Simulation summary

Q: What does rVV10 give for a two-dimensional (2D) nanosheet of VSnS$_4$ (#12) (2L)?
A: The net spin moment is 0.1 Bohr magnetons per atom.

Task: estimate the r2SCAN result for CuFeOSe (#156) (remark: not the ground state).
Answer: net spin moment 1.1 Bohr magnetons per atom

Q: What does r2SCAN give for the (101) surface of BaCr2As2 (I4/mmm) (11.4 Å film) (remark: not the ground state)?
A: The net spin moment is 1.2 Bohr magnetons per atom.

Task: estimate the PBE result for the NiFe (110) surface (#99) (3.5 Å thick film).
Answer: net spin moment 1.8 Bohr magnetons per atom

Q: What does LDA give for the CoFe (010) surface (#65) (11.9 Å thick film)?
A: The net spin moment is 2.1 Bohr magnetons per atom.

Q: What does PBEsol give for a thin film exposing the (001) face of indium metal (approx. thickness 7 Å, Ni instead of the outermost In)?
A: The net spin moment is 0.2 Bohr magnetons per atom.

Task: estimate the PBE result for the Co$_2$ZnSn (110) surface (#123) (8.6 Å thick film).
Answer: net spin moment 0.1 Bohr magnetons per atom

Q: What does PBE give for olivine-type lithium iron(II) arsenate (remark: not the ground state)?
A: The net spin moment is 0.6 Bohr magnetons per atom.

Task: estimate the LDA result for the diiron trioxide (0001) surface (#167) (6.6 Å thick film).
Answer: net spin moment 0.9 Bohr magnetons per atom

Q: What does PW91 give for a two-dimensional (2D) nanosheet of SnGeCr$_2$Te$_6$?
A: The net spin moment is 0.6 Bohr magnetons per atom.

Q: What does HSEsol give for the CrPtTe$_2$ (10$\bar{1}$0) surface (#164) (10.9 Å thick film) (remark: doubtful: the cells may differ in a second way, such as a distortion that only some of them made, so their differences needn't come from the stated change)?
A: The net spin moment is 1.0 Bohr magnetons per atom.

Q: What does LDA+U give for a two-dimensional (2D) nanosheet of pyrochroite H$_2$MnO$_2$ (#164) (1-layer slab) (remark: not the ground state)?
A: The net spin moment is 1.0 Bohr magnetons per atom.

Task: estimate the PBE result for a thin film exposing the (100) face of RuCoSi$_2$ (approx. thickness 9 Å, Pt instead of the outermost Ru).
Answer: net spin moment 0.2 Bohr magnetons per atom

Q: What does LDA give for the cobalt monoaluminide (11$\bar{2}$0) surface (#187) (4.1 Å thick film)?
A: The net spin moment is 0.4 Bohr magnetons per atom.

Task: estimate the PBEsol result for the Cr$_2$AsSb (100) surface (#31) (7.3 Å thick film).
Answer: net spin moment 1.4 Bohr magnetons per atom

Task: estimate the r2SCAN result for the Ru$_2$FePb (110) surface (#225) (11.0 Å thick film).
Answer: net spin moment 1.2 Bohr magnetons per atom

Q: What does PBE give for a (100) film of VO2 (about 11 Å thick, with Se for the outermost O)?
A: The net spin moment is 0.3 Bohr magnetons per atom.

Q: What does PBE give for the Heusler TiCo$_2$Sn (110) surface (#225) (4.2 Å thick film)?
A: The net spin moment is 0.0 Bohr magnetons per atom.

Q: What does PBE give for CrCTe (#31)?
A: The net spin moment is 0.7 Bohr magnetons per atom.

Task: estimate the PBEsol+U result for the wolframite-type nickel tungsten oxide (001) surface (9.8 Å thick film) (remark: not the ground state).
Answer: net spin moment 0.3 Bohr magnetons per atom

Q: What does PBEsol give for Ni$_3$Fe (#59)?
A: The net spin moment is 1.1 Bohr magnetons per atom.
As measured, Fe0.25Ni0.75 (Pm-3m) has a saturation moment per atom of 1.22 μB (single crystal, 300 K, atomically ordered, volume magnetization).

Task: estimate the vdW-DF-cx result for the Co$_2$AgCu (010) surface (#8) (6.5 Å thick film).
Answer: net spin moment 0.9 Bohr magnetons per atom

Task: estimate the rVV10 result for a two-dimensional (2D) nanosheet of TiGaCl$_6$ (#146) (1-layer slab).
Answer: net spin moment 0.1 Bohr magnetons per atom

Q: What does PBEsol give for a (001) film of Fe3Ni2 (about 13 Å thick ({100} on the underlying tetragonal axes))?
A: The net spin moment is 1.8 Bohr magnetons per atom.

Task: estimate the HSE06 result for trirutile ferrous tantalate.
Answer: net spin moment 0.4 Bohr magnetons per atom

Q: What does r2SCAN give for the CrNiTe$_2$ (11$\bar{2}$0) surface (#164) (8.0 Å thick film) (remark: doubtful)?
A: The net spin moment is 0.9 Bohr magnetons per atom.

Task: estimate the rVV10 result for TiVTe$_4$ (#10).
Answer: net spin moment 0.2 Bohr magnetons per atom

Q: What does PBE give for NaMnP (P4/nmm)?
A: The net spin moment is 0.5 Bohr magnetons per atom.

Q: What does PBE give for the (001) surface of rock-salt MnO (Fm-3m) (6.7 Å film) (remark: not the ground state)?
A: The net spin moment is 2.4 Bohr magnetons per atom.

Q: What does LDA give for a thin film exposing the (001) face of elemental ruthenium (approx. thickness 10 Å, Co instead of the outermost Ru)?
A: The net spin moment is 0.5 Bohr magnetons per atom.

Q: What does RPBE give for the MnSb$_4$ (110) surface (#12) (7.9 Å thick film)?
A: The net spin moment is 0.7 Bohr magnetons per atom.

Q: What does r2SCAN+rVV10 give for HfCoSi (#216)?
A: The net spin moment is 0.3 Bohr magnetons per atom.